DFT (r2SCAN) run on amorphous In-Ga-Zn oxide (In:Ga:Zn = 2:1:2), O atom (bonded to 1 In, 1 Ga and 1 Zn; 2.98 Å from the defect) at an O vacancy holding two H (charge +2; as one H on metal and a hydroxyl; the missing O was bonded to 3 In and 1 Zn; nearest metals Zn at 1.9 Å, In at 2.1 Å, In at 2.2 Å, Ga at 3.7 Å and In at 3.8 Å) (remark: such values missed their lab check; a learned potential made the glass) finished: ¹⁷O quadrupolar coupling constant C_Q = 4.36 MHz, asymmetry parameter of the nuclear quadrupole interaction = 0.83
DFT (r2SCAN) run on amorphous mixed oxide of indium, gallium and zinc in the atomic proportions 3:2:1, O atom (bonded to 2 In and 2 Ga; to 2 In and 1 Ga without the defect; 2.69 Å from the defect) at an O vacancy with two H 2.1 and 4.1 Å away (charge +2; as one H on metal and a hydroxyl; the missing O was bonded to 1 In and 2 Ga; the metals nearest to the vacant site are Ga at 2.4 Å, In at 2.5 Å, Ga at 2.6 Å, In at 3.2 Å and In at 3.3 Å) (remark: such values missed their lab check; a learned potential made the glass) finished: ¹⁷O quadrupolar coupling constant C_Q = 2.41 MHz, asymmetry parameter of the nuclear quadrupole interaction = 0.31
HSE06 on r2SCAN geometries run on amorphous mixed oxide of indium, gallium and zinc in the atomic proportions 3:1:2, O atom (of a hydroxyl; neighbours Zn at 2.09 Å (which has 5 O), In at 2.21 Å (6 O), In at 2.39 Å (6 O); H at 0.972 Å; 0.97 Å from the defect) at interstitial H (charge -1; as a hydroxyl; nearest metals In at 2.5 Å, In at 2.6 Å, Zn at 2.6 Å, Zn at 2.7 Å and Zn at 2.7 Å) (remark: such values missed their lab check; a learned potential made the glass; metals trap two of the electrons, and in HSE06 such forms are almost never as stable as charge +1; includes a lasting rearrangement of the glass) finished: ¹⁷O quadrupolar coupling constant C_Q = -5.53 MHz, asymmetry parameter of the nuclear quadrupole interaction = 0.84
LAK on r2SCAN geometries run on amorphous In-Zn oxide (In:Zn = 1:1), O atom (bonded to 3 In and 1 Zn; 3.89 Å from the defect) at interstitial H (charge -1; as H on metal; nearest metals In at 1.8 Å, In at 1.9 Å, Zn at 2.9 Å, Zn at 3.0 Å and Zn at 3.2 Å) (remark: such values missed their lab check; a learned potential made the glass; usually not the lowest form at this charge) finished: ¹⁷O quadrupolar coupling constant C_Q = 2.62 MHz
HSE06 on r2SCAN geometries run on amorphous indium gallium oxide with an atomic In:Ga ratio of 1:2, O atom (bonded to 2 In and 2 Ga; 3.52 Å from the defect) at an O vacancy holding two H (charge +2; as one H on metal and a hydroxyl; the missing O was bonded to 1 In and 2 Ga; nearest metals Ga at 1.9 Å, In at 2.2 Å, Ga at 2.5 Å, Ga at 2.8 Å and Ga at 3.6 Å) (remark: such values missed their lab check; a learned potential made the glass) finished: ¹⁷O quadrupolar coupling constant C_Q = 1.65 MHz
DFT (r2SCAN) run on amorphous indium zinc oxide with an atomic In:Zn ratio of 1:3, O atom (bonded to 1 In and 3 Zn; 3.87 Å from the defect) at interstitial H (charge -1; as H on metal; nearest metals Zn at 1.6 Å, Zn at 1.7 Å, Zn at 2.7 Å, In at 2.9 Å and Zn at 3.2 Å) (remark: such values missed their lab check; a learned potential made the glass; usually not the lowest form at this charge; includes a lasting rearrangement of the glass) finished: ¹⁷O quadrupolar coupling constant C_Q = 2.91 MHz, asymmetry parameter of the nuclear quadrupole interaction = 0.05
DFT (r2SCAN) run on amorphous indium gallium oxide with an atomic In:Ga ratio of 2:1, O atom (bonded to 4 In; 3.46 Å from the defect) at an O vacancy with one H 4.1 Å away (charge -1; as H on metal; the missing O was bonded to 1 In and 2 Ga; the metals nearest to the vacant site are In at 1.6 Å, In at 1.6 Å, In at 2.9 Å, In at 3.2 Å and Ga at 3.5 Å) (remark: such values missed their lab check; a learned potential made the glass; metals trap two of the electrons, and in HSE06 such forms are almost never as stable as charge +1; the sign means little, as η is near 1) finished: ¹⁷O quadrupolar coupling constant C_Q = -2.55 MHz, asymmetry parameter of the nuclear quadrupole interaction = 0.90
DFT (r2SCAN) run on InGaZnO4 (amorphous, low density, 5.53 g/cm³), O atom (bonded to 1 Ga and 2 Zn; 2.64 Å from the defect) at an O vacancy with one H 2.2 Å away (charge -1; as H on metal; the missing O was bonded to 2 In and 1 Ga; the metals nearest to the vacant site are In at 1.4 Å, In at 1.9 Å, Ga at 2.9 Å, Zn at 3.0 Å and Ga at 3.1 Å) (remark: such values missed their lab check; a learned potential made the glass; it may ionize in a larger cell; metals trap two of the electrons, and in HSE06 such forms are almost never as stable as charge +1) finished: ¹⁷O quadrupolar coupling constant C_Q = 5.10 MHz, asymmetry parameter of the nuclear quadrupole interaction = 0.53
HSE06 on r2SCAN geometries run on In2O3 in the amorphous state, O atom (bonded to 4 In; 3.93 Å from the defect) at interstitial H (charge -1; as a hydroxyl; nearest metals In at 2.6 Å, In at 2.7 Å, In at 2.7 Å, In at 2.7 Å and In at 2.9 Å) (remark: such values missed their lab check; a learned potential made the glass; it may ionize in a larger cell; metals trap two of the electrons, and in HSE06 such forms are almost never as stable as charge +1) finished: ¹⁷O quadrupolar coupling constant C_Q = 2.66 MHz
DFT (r2SCAN) run on amorphous mixed oxide of indium, gallium and zinc in the atomic proportions 1:3:2, O atom (bonded to 2 In, 1 Ga and 1 Zn; 3.42 Å from the defect) at interstitial H (charge -1; as a hydroxyl; nearest metals Ga at 2.3 Å, Zn at 2.4 Å, Zn at 2.7 Å, In at 2.8 Å and Ga at 2.8 Å) (remark: such values missed their lab check; a learned potential made the glass; metals trap two of the electrons, and in HSE06 such forms are almost never as stable as charge +1; includes a lasting rearrangement of the glass) finished: ¹⁷O quadrupolar coupling constant C_Q = 3.03 MHz, asymmetry parameter of the nuclear quadrupole interaction = 0.53
HSE06 on r2SCAN geometries run on amorphous indium gallium oxide with an atomic In:Ga ratio of 1:5, O atom (bonded to 2 In and 1 Ga; to 1 In and 2 Ga without the defect; 2.41 Å from the defect) at an O vacancy (charge +2; the missing O was bonded to 1 In and 2 Ga; nearest metals Ga at 2.4 Å, Ga at 2.6 Å, In at 2.6 Å, In at 3.0 Å and Ga at 3.1 Å) (remark: such values missed their lab check; a learned potential made the glass; includes a lasting rearrangement of the glass) finished: ¹⁷O quadrupolar coupling constant C_Q = 5.17 MHz
HSE06 on r2SCAN geometries run on amorphous mixed oxide of indium, gallium and zinc in the atomic proportions 2:3:1, O atom (bonded to 3 Ga at 1.85 to 2.00 Å), quenched, defect-free, sample ID 4 (remark: such values missed their lab check; a learned potential made the glass) finished: ¹⁷O quadrupolar coupling constant C_Q = 6.08 MHz
DFT (r2SCAN) run on amorphous In-Zn oxide (In:Zn = 2:1), O atom (bonded to 3 In and 1 Zn at 1.93 to 2.55 Å), defect-free, quenched sample 3 (remark: such values missed their lab check; a learned potential made the glass) finished: ¹⁷O quadrupolar coupling constant C_Q = 3.04 MHz, asymmetry parameter of the nuclear quadrupole interaction = 0.66
HSE06 on r2SCAN geometries run on amorphous mixed oxide of indium, gallium and zinc in the atomic proportions 3:1:1, O atom (bonded to 3 In and 1 Zn at 2.01 to 2.18 Å), quenched, defect-free, sample ID 6 (remark: such values missed their lab check; a learned potential made the glass) finished: ¹⁷O quadrupolar coupling constant C_Q = -1.97 MHz
LAK on r2SCAN geometries run on amorphous Ga-Zn oxide (Ga:Zn = 5:1), O atom (bonded to 3 Ga; 3.67 Å from the defect) at an O vacancy (charge 0; the missing O was bonded to 3 Ga; nearest metals Ga at 1.5 Å, Ga at 1.6 Å, Ga at 2.8 Å, Ga at 3.1 Å and Ga at 3.7 Å) (remark: such values missed their lab check; a learned potential made the glass) finished: ¹⁷O quadrupolar coupling constant C_Q = 4.53 MHz
DFT (r2SCAN) run on amorphous Ga-Zn oxide (Ga:Zn = 1:1), O atom (bonded to 2 Ga and 2 Zn; 2.84 Å from the defect) at an O vacancy (charge 0; the missing O was bonded to 1 Ga and 2 Zn; nearest metals Ga at 1.5 Å, Zn at 1.6 Å, Zn at 1.8 Å, Zn at 2.9 Å and Zn at 3.8 Å) (remark: such values missed their lab check; a learned potential made the glass) finished: ¹⁷O quadrupolar coupling constant C_Q = 3.00 MHz, asymmetry parameter of the nuclear quadrupole interaction = 0.64
DFT (r2SCAN) run on amorphous gallium zinc oxide with an atomic Ga:Zn ratio of 2:1, O atom (bonded to 2 Ga and 1 Zn at 1.84 to 2.04 Å), quenched, defect-free, sample ID 4 (remark: such values missed their lab check; a learned potential made the glass) finished: ¹⁷O quadrupolar coupling constant C_Q = 5.06 MHz, asymmetry parameter of the nuclear quadrupole interaction = 0.68
DFT (r2SCAN) run on amorphous mixed oxide of indium, gallium and zinc in the atomic proportions 1:2:1, O atom (bonded to 1 In, 1 Ga and 1 Zn at 1.84 to 2.13 Å), quenched, defect-free, sample ID 5 (remark: such values missed their lab check; a learned potential made the glass) finished: ¹⁷O quadrupolar coupling constant C_Q = 4.69 MHz, asymmetry parameter of the nuclear quadrupole interaction = 0.49
HSE06 on r2SCAN geometries run on amorphous In-Ga oxide (In:Ga = 3:1), O atom (bonded to 4 In at 2.15 to 2.28 Å), defect-free, quenched sample 6 (remark: such values missed their lab check; a learned potential made the glass) finished: ¹⁷O quadrupolar coupling constant C_Q = 3.22 MHz
LAK on r2SCAN geometries run on amorphous mixed oxide of indium, gallium and zinc in the atomic proportions 5:1:6, O atom (neighbours Zn at 1.96 Å (which has 5 O), Zn at 1.98 Å (3 O), Zn at 1.99 Å (5 O), Zn at 2.30 Å (5 O), Zn at 2.44 Å (5 O); 3.79 Å from the defect) at an O vacancy holding one H (charge -1; as H on metal; the missing O was bonded to 2 In and 2 Zn; nearest metals Zn at 2.0 Å, In at 2.0 Å, Zn at 2.2 Å, In at 2.4 Å and Zn at 3.1 Å) (remark: such values missed their lab check; a learned potential made the glass; it may ionize in a larger cell; metals trap two of the electrons, and in HSE06 such forms are almost never as stable as charge +1) finished: ¹⁷O quadrupolar coupling constant C_Q = -1.70 MHz, asymmetry parameter of the nuclear quadrupole interaction = 0.61
DFT (r2SCAN) run on amorphous indium zinc oxide with an atomic In:Zn ratio of 1:2, O atom (bonded to 1 In and 3 Zn at 1.90 to 2.14 Å), quenched, defect-free, sample ID 3 (remark: such values missed their lab check; a learned potential made the glass; the sign means little, as η is near 1) finished: ¹⁷O quadrupolar coupling constant C_Q = 1.42 MHz, asymmetry parameter of the nuclear quadrupole interaction = 0.93
HSE06 on r2SCAN geometries run on amorphous In-Ga-Zn oxide (In:Ga:Zn = 10:1:1), O atom (bonded to 3 In and 1 Zn; 3.31 Å from the defect) at an O vacancy holding one H (charge +1; as H on metal; the missing O was bonded to 2 Ga and 1 Zn; nearest metals Ga at 1.8 Å, Zn at 1.9 Å, Ga at 2.8 Å, Ga at 3.2 Å and In at 3.5 Å) (remark: such values missed their lab check; a learned potential made the glass) finished: ¹⁷O quadrupolar coupling constant C_Q = 1.58 MHz
HSE06 on r2SCAN geometries run on amorphous mixed oxide of indium, gallium and zinc in the atomic proportions 1:4:1, O atom (bonded to 2 Ga and 1 Zn at 1.86 to 2.03 Å), quenched, defect-free, sample ID 6 (remark: such values missed their lab check; a learned potential made the glass; the sign means little, as η is near 1) finished: ¹⁷O quadrupolar coupling constant C_Q = -5.56 MHz
DFT (r2SCAN) run on amorphous mixed oxide of indium, gallium and zinc in the atomic proportions 4:1:1, O atom (bonded to 1 In and 2 Zn at 1.90 to 2.07 Å), quenched, defect-free, sample ID 6 (remark: such values missed their lab check; a learned potential made the glass) finished: ¹⁷O quadrupolar coupling constant C_Q = 5.11 MHz, asymmetry parameter of the nuclear quadrupole interaction = 0.20